Simulation summary

| Crystal | System | Functional | Remark | Reverse activation barrier from the separately adsorbed products [eV] |
|---|---|---|---|---|
| the reaction N2H4* + F* → NH2NH* + HF* on Mo(110) precovered with 10.7 F per nm² | 1.12 nm² cell | r²SCAN+rVV10//rev-vdW-DF2 | the same calculation in rev-vdW-DF2 missed its lab check on clean surfaces' barriers; an adsorbed state may be short-lived; the layer has a lower arrangement that the search missed; the layer rearranges into a higher form than its reference, and a lower one may exist | 0.77 |